Calculated properties

| compound | symmetry | case | functional | remark | result |
|---|---|---|---|---|---|
| ordered Mg0.2Zn0.8Te | P3m1 | hole carriers | r²SCAN + SOC | - | Seebeck coefficient at 600 K and a carrier concentration of 1e+18 cm⁻³ 510 μV/K; Seebeck coefficient at 600 K and a carrier concentration of 1e+19 cm⁻³ 321 μV/K; Seebeck coefficient at 600 K and a carrier concentration of 1e+20 cm⁻³ 169 μV/K; Seebeck coefficient at 600 K and a carrier concentration of 1e+21 cm⁻³ 55 μV/K |
| As2Se2S | C2/m | hole carriers | r²SCAN + SOC | The undoped crystal's own electrons and holes change the coefficient by 10 μV/K or more up to 10¹⁸ per cm³ at 600 K and up to 10¹⁹ at 900 K, and the second set's often at heavier doping and lower temperature too. Those values, of which some even have their sign reversed, hang on the gap, and on giving electrons and holes the same relaxation time. r2SCAN usually makes a gap too narrow. HSE06 gives these bands a gap of 1.08 eV | Seebeck coefficient at 600 K and a carrier concentration of 1e+18 cm⁻³ 644 μV/K; Seebeck coefficient at 600 K and a carrier concentration of 1e+19 cm⁻³ 456 μV/K; Seebeck coefficient at 600 K and a carrier concentration of 1e+20 cm⁻³ 265 μV/K; Seebeck coefficient at 600 K and a carrier concentration of 1e+21 cm⁻³ 96 μV/K |
| BaLu2O4 | Fd-3m | holes | r²SCAN + SOC | - | Seebeck coefficient at 600 K and a carrier concentration of 1e+18 cm⁻³ 798 μV/K; Seebeck coefficient at 600 K and a carrier concentration of 1e+19 cm⁻³ 600 μV/K; Seebeck coefficient at 600 K and a carrier concentration of 1e+20 cm⁻³ 402 μV/K; Seebeck coefficient at 600 K and a carrier concentration of 1e+21 cm⁻³ 204 μV/K |
| TeSeO | P2_1/m | hole carriers | r²SCAN + SOC | - | Seebeck coefficient at 600 K and a carrier concentration of 1e+18 cm⁻³ 635 μV/K; Seebeck coefficient at 600 K and a carrier concentration of 1e+19 cm⁻³ 437 μV/K; Seebeck coefficient at 600 K and a carrier concentration of 1e+20 cm⁻³ 249 μV/K; Seebeck coefficient at 600 K and a carrier concentration of 1e+21 cm⁻³ 112 μV/K |
| cesium trifluoromethoxide | P2_1/c | hole carriers | HSE06 + SOC | The holes are so heavy that they may hop rather than move in bands, which the calculation assumes | Seebeck coefficient at 600 K and a carrier concentration of 1e+18 cm⁻³ 876 μV/K; Seebeck coefficient at 600 K and a carrier concentration of 1e+19 cm⁻³ 678 μV/K; Seebeck coefficient at 600 K and a carrier concentration of 1e+20 cm⁻³ 479 μV/K; Seebeck coefficient at 600 K and a carrier concentration of 1e+21 cm⁻³ 281 μV/K |
| Ba2CaSnS4 | P2/m | holes | HSE06 + SOC | - | Seebeck coefficient at 600 K and a carrier concentration of 1e+18 cm⁻³ 662 μV/K; Seebeck coefficient at 600 K and a carrier concentration of 1e+19 cm⁻³ 465 μV/K; Seebeck coefficient at 600 K and a carrier concentration of 1e+20 cm⁻³ 281 μV/K; Seebeck coefficient at 600 K and a carrier concentration of 1e+21 cm⁻³ 127 μV/K |
| ordered Hg0.5Zn0.5Se | Pmn2_1 | electrons in the conduction band | HSE06 + SOC | - | Seebeck coefficient at 600 K and a carrier concentration of 1e+18 cm⁻³ -274 μV/K; Seebeck coefficient at 600 K and a carrier concentration of 1e+19 cm⁻³ -112 μV/K |
| LaPdSbO6 | P-31c | electrons | r²SCAN + SOC | - | Seebeck coefficient at 600 K and a carrier concentration of 1e+18 cm⁻³ -780 μV/K; Seebeck coefficient at 600 K and a carrier concentration of 1e+19 cm⁻³ -582 μV/K; Seebeck coefficient at 600 K and a carrier concentration of 1e+20 cm⁻³ -383 μV/K; Seebeck coefficient at 600 K and a carrier concentration of 1e+21 cm⁻³ -183 μV/K |
| Tb2MgGe2 | P4/mbm | electrons in the conduction band | HSE06 hybrid DFT | - | Seebeck coefficient at 600 K and a carrier concentration of 1e+18 cm⁻³ 4 μV/K; Seebeck coefficient at 600 K and a carrier concentration of 1e+19 cm⁻³ 4 μV/K; Seebeck coefficient at 600 K and a carrier concentration of 1e+20 cm⁻³ 4 μV/K; Seebeck coefficient at 600 K and a carrier concentration of 1e+21 cm⁻³ 3 μV/K |
| Ba2CaWO6 | Fm-3m | electrons | HSE06 + SOC | - | Seebeck coefficient at 600 K and a carrier concentration of 1e+18 cm⁻³ -692 μV/K; Seebeck coefficient at 600 K and a carrier concentration of 1e+19 cm⁻³ -494 μV/K; Seebeck coefficient at 600 K and a carrier concentration of 1e+20 cm⁻³ -298 μV/K; Seebeck coefficient at 600 K and a carrier concentration of 1e+21 cm⁻³ -127 μV/K |
| Cu2InBS4 | I-4 | electrons in the conduction band | HSE06 + SOC | - | Seebeck coefficient at 600 K and a carrier concentration of 1e+18 cm⁻³ -408 μV/K; Seebeck coefficient at 600 K and a carrier concentration of 1e+19 cm⁻³ -218 μV/K; Seebeck coefficient at 600 K and a carrier concentration of 1e+20 cm⁻³ -81 μV/K |
| Mg3CdS4 | P-43m | holes | r²SCAN + SOC | - | Seebeck coefficient at 600 K and a carrier concentration of 1e+18 cm⁻³ 781 μV/K; Seebeck coefficient at 600 K and a carrier concentration of 1e+19 cm⁻³ 582 μV/K; Seebeck coefficient at 600 K and a carrier concentration of 1e+20 cm⁻³ 385 μV/K; Seebeck coefficient at 600 K and a carrier concentration of 1e+21 cm⁻³ 198 μV/K |
| CsNaS | P4/nmm | hole carriers | r²SCAN + SOC | - | Seebeck coefficient at 600 K and a carrier concentration of 1e+18 cm⁻³ 754 μV/K; Seebeck coefficient at 600 K and a carrier concentration of 1e+19 cm⁻³ 556 μV/K; Seebeck coefficient at 600 K and a carrier concentration of 1e+20 cm⁻³ 364 μV/K; Seebeck coefficient at 600 K and a carrier concentration of 1e+21 cm⁻³ 199 μV/K |
| Ca2InVO6 | P21/c | holes | HSE06 + SOC | - | Seebeck coefficient at 600 K and a carrier concentration of 1e+18 cm⁻³ 834 μV/K; Seebeck coefficient at 600 K and a carrier concentration of 1e+19 cm⁻³ 636 μV/K; Seebeck coefficient at 600 K and a carrier concentration of 1e+20 cm⁻³ 438 μV/K; Seebeck coefficient at 600 K and a carrier concentration of 1e+21 cm⁻³ 243 μV/K |
| TlPt2Se3 | P-3m1 | electrons in the conduction band | r²SCAN + SOC | The undoped crystal's own electrons and holes change the coefficient by 10 μV/K or more up to 10¹⁸ per cm³ at 600 K and up to 10¹⁹ at 900 K, and the second set's often at heavier doping and lower temperature too. Those values hang on the gap, and on giving electrons and holes the same relaxation time. r2SCAN usually makes a gap too narrow. HSE06 gives these bands a gap of 0.92 eV | Seebeck coefficient at 600 K and a carrier concentration of 1e+18 cm⁻³ -609 μV/K; Seebeck coefficient at 600 K and a carrier concentration of 1e+19 cm⁻³ -468 μV/K; Seebeck coefficient at 600 K and a carrier concentration of 1e+20 cm⁻³ -275 μV/K; Seebeck coefficient at 600 K and a carrier concentration of 1e+21 cm⁻³ -106 μV/K |
| ordered Hg0.75Zn0.25S | P-43m | electrons in the conduction band | HSE06 + SOC | - | Seebeck coefficient at 600 K and a carrier concentration of 1e+18 cm⁻³ -299 μV/K; Seebeck coefficient at 600 K and a carrier concentration of 1e+19 cm⁻³ -129 μV/K |
| Zn2HfO4 | C2/m | hole carriers | HSE06 + SOC | - | Seebeck coefficient at 600 K and a carrier concentration of 1e+18 cm⁻³ 745 μV/K; Seebeck coefficient at 600 K and a carrier concentration of 1e+19 cm⁻³ 547 μV/K; Seebeck coefficient at 600 K and a carrier concentration of 1e+20 cm⁻³ 356 μV/K; Seebeck coefficient at 600 K and a carrier concentration of 1e+21 cm⁻³ 193 μV/K |
| CuScZrSe4 | Imma | electrons in the conduction band | r²SCAN + SOC | The undoped crystal's own electrons and holes change the coefficient by 10 μV/K or more up to 10¹⁹ per cm³ at 300 K, up to 10²⁰ at 600 K and up to 10²⁰ at 900 K, and the second set's often at heavier doping and lower temperature too. Those values, of which some even have their sign reversed, hang on the overlap, and on giving electrons and holes the same relaxation time. r2SCAN can close a real gap. HSE06 gives these bands a gap of 0.31 eV | Seebeck coefficient at 600 K and a carrier concentration of 1e+18 cm⁻³ -4 μV/K; Seebeck coefficient at 600 K and a carrier concentration of 1e+19 cm⁻³ -23 μV/K; Seebeck coefficient at 600 K and a carrier concentration of 1e+20 cm⁻³ -96 μV/K; Seebeck coefficient at 600 K and a carrier concentration of 1e+21 cm⁻³ -72 μV/K |
| SrGe3S4 | Pm | hole carriers | r²SCAN + SOC | The undoped crystal's own electrons and holes change the coefficient by 10 μV/K or more up to 10¹⁸ per cm³ at 900 K, and the second set's often at heavier doping and lower temperature too. Those values hang on the gap, and on giving electrons and holes the same relaxation time. r2SCAN usually makes a gap too narrow. HSE06 gives these bands a gap of 1.19 eV | Seebeck coefficient at 600 K and a carrier concentration of 1e+18 cm⁻³ 635 μV/K; Seebeck coefficient at 600 K and a carrier concentration of 1e+19 cm⁻³ 437 μV/K; Seebeck coefficient at 600 K and a carrier concentration of 1e+20 cm⁻³ 240 μV/K; Seebeck coefficient at 600 K and a carrier concentration of 1e+21 cm⁻³ 68 μV/K |
| Sr3CrN3 | P63/m | electrons | HSE06 + SOC | - | Seebeck coefficient at 600 K and a carrier concentration of 1e+18 cm⁻³ -10 μV/K; Seebeck coefficient at 600 K and a carrier concentration of 1e+19 cm⁻³ -11 μV/K; Seebeck coefficient at 600 K and a carrier concentration of 1e+20 cm⁻³ -11 μV/K; Seebeck coefficient at 600 K and a carrier concentration of 1e+21 cm⁻³ 6 μV/K |
| β-cadmium oxalate | - | hole carriers | HSE06 + SOC | - | Seebeck coefficient at 600 K and a carrier concentration of 1e+18 cm⁻³ 789 μV/K; Seebeck coefficient at 600 K and a carrier concentration of 1e+19 cm⁻³ 590 μV/K; Seebeck coefficient at 600 K and a carrier concentration of 1e+20 cm⁻³ 392 μV/K; Seebeck coefficient at 600 K and a carrier concentration of 1e+21 cm⁻³ 197 μV/K |
| β-MoO3 | P21/c | electrons | r²SCAN + SOC | - | Seebeck coefficient at 600 K and a carrier concentration of 1e+18 cm⁻³ -695 μV/K; Seebeck coefficient at 600 K and a carrier concentration of 1e+19 cm⁻³ -497 μV/K; Seebeck coefficient at 600 K and a carrier concentration of 1e+20 cm⁻³ -300 μV/K; Seebeck coefficient at 600 K and a carrier concentration of 1e+21 cm⁻³ -112 μV/K |
| Ba2PbUO6 | Fm-3m | electrons in the conduction band | r²SCAN + SOC | The undoped crystal's own electrons and holes change the coefficient by 10 μV/K or more up to 10¹⁹ per cm³ at 600 K and up to 10²⁰ at 900 K, and the second set's often at heavier doping and lower temperature too. Those values, of which some even have their sign reversed, hang on the gap, and on giving electrons and holes the same relaxation time. r2SCAN usually makes a gap too narrow. HSE06 gives these bands a gap of 2.46 eV; The electrons are so heavy that they may hop rather than move in bands, which the calculation assumes | Seebeck coefficient at 600 K and a carrier concentration of 1e+18 cm⁻³ 556 μV/K; Seebeck coefficient at 600 K and a carrier concentration of 1e+19 cm⁻³ -569 μV/K; Seebeck coefficient at 600 K and a carrier concentration of 1e+20 cm⁻³ -406 μV/K; Seebeck coefficient at 600 K and a carrier concentration of 1e+21 cm⁻³ -201 μV/K |
| La3AlO6 | Cmc2_1 | electrons in the conduction band | HSE06 + SOC | - | Seebeck coefficient at 600 K and a carrier concentration of 1e+18 cm⁻³ -695 μV/K; Seebeck coefficient at 600 K and a carrier concentration of 1e+19 cm⁻³ -497 μV/K; Seebeck coefficient at 600 K and a carrier concentration of 1e+20 cm⁻³ -306 μV/K; Seebeck coefficient at 600 K and a carrier concentration of 1e+21 cm⁻³ -136 μV/K |
| Ag2Si2O5 | Pbcn | hole carriers | r²SCAN + SOC | - | Seebeck coefficient at 600 K and a carrier concentration of 1e+18 cm⁻³ 780 μV/K; Seebeck coefficient at 600 K and a carrier concentration of 1e+19 cm⁻³ 582 μV/K; Seebeck coefficient at 600 K and a carrier concentration of 1e+20 cm⁻³ 384 μV/K; Seebeck coefficient at 600 K and a carrier concentration of 1e+21 cm⁻³ 187 μV/K |
| Al2Si2O7 | C2/c | hole carriers | r²SCAN + SOC | - | Seebeck coefficient at 600 K and a carrier concentration of 1e+18 cm⁻³ 784 μV/K; Seebeck coefficient at 600 K and a carrier concentration of 1e+19 cm⁻³ 585 μV/K; Seebeck coefficient at 600 K and a carrier concentration of 1e+20 cm⁻³ 388 μV/K; Seebeck coefficient at 600 K and a carrier concentration of 1e+21 cm⁻³ 196 μV/K |
| ordered WSe1.5S0.5 | P-6m2 | electrons in the conduction band | HSE06 + SOC | - | Seebeck coefficient at 600 K and a carrier concentration of 1e+18 cm⁻³ -488 μV/K; Seebeck coefficient at 600 K and a carrier concentration of 1e+19 cm⁻³ -291 μV/K; Seebeck coefficient at 600 K and a carrier concentration of 1e+20 cm⁻³ -104 μV/K |
| Ga2GeO4 | Ama2 | hole carriers | r²SCAN + SOC | - | Seebeck coefficient at 600 K and a carrier concentration of 1e+18 cm⁻³ 776 μV/K; Seebeck coefficient at 600 K and a carrier concentration of 1e+19 cm⁻³ 578 μV/K; Seebeck coefficient at 600 K and a carrier concentration of 1e+20 cm⁻³ 380 μV/K; Seebeck coefficient at 600 K and a carrier concentration of 1e+21 cm⁻³ 184 μV/K |
| Ba4Zr3TiO12 | P4/mmm | holes | r²SCAN + SOC | - | Seebeck coefficient at 600 K and a carrier concentration of 1e+18 cm⁻³ 809 μV/K; Seebeck coefficient at 600 K and a carrier concentration of 1e+19 cm⁻³ 610 μV/K; Seebeck coefficient at 600 K and a carrier concentration of 1e+20 cm⁻³ 412 μV/K; Seebeck coefficient at 600 K and a carrier concentration of 1e+21 cm⁻³ 216 μV/K |
| C8H6CdClN3O3S | P2_1 | electrons in the conduction band | r²SCAN + SOC | The electrons are so heavy that they may hop rather than move in bands, which the calculation assumes | Seebeck coefficient at 600 K and a carrier concentration of 1e+18 cm⁻³ -786 μV/K; Seebeck coefficient at 600 K and a carrier concentration of 1e+19 cm⁻³ -587 μV/K; Seebeck coefficient at 600 K and a carrier concentration of 1e+20 cm⁻³ -388 μV/K; Seebeck coefficient at 600 K and a carrier concentration of 1e+21 cm⁻³ -182 μV/K |
| Mg2TiSnO6 | R3 | hole carriers | HSE06 + SOC | - | Seebeck coefficient at 600 K and a carrier concentration of 1e+18 cm⁻³ 868 μV/K; Seebeck coefficient at 600 K and a carrier concentration of 1e+19 cm⁻³ 670 μV/K; Seebeck coefficient at 600 K and a carrier concentration of 1e+20 cm⁻³ 471 μV/K; Seebeck coefficient at 600 K and a carrier concentration of 1e+21 cm⁻³ 274 μV/K |
| SrSnGeO5 | C2/c | electrons in the conduction band | HSE06 + SOC | - | Seebeck coefficient at 600 K and a carrier concentration of 1e+18 cm⁻³ -448 μV/K; Seebeck coefficient at 600 K and a carrier concentration of 1e+19 cm⁻³ -254 μV/K; Seebeck coefficient at 600 K and a carrier concentration of 1e+20 cm⁻³ -94 μV/K |